At the DFT-PBEsol level, Mo$_4$Rh$_8$Co$_3$Ni in Cm, #8 (+2% biaxial strain in the (010) plane, other dimensions held) shows a net spin moment of 0.1 μB/atom.

According to rev-vdW-DF2, ZrMo$_3$Se$_2$Te$_6$ in P3m1, #156 (on the lattice of TiMo3Se2Te6) has an electronic DOS in a window of about ±0.4 eV centered on the Fermi energy of 0.329 states/eV per atom.

According to PBEsol+D3(BJ), NaIn$_3$As$_2$Se$_2$ in P-4m2, #115 (on the lattice of CuIn3As2Se2) has an average electron effective mass of 0.06 mₑ.

At the HISS level, MgVN$_2$ in R-3m, #166 (spins alternating (0001) planes) shows a largest local spin magnetic moment μ$_{spin}$ of 0.895 μ_B.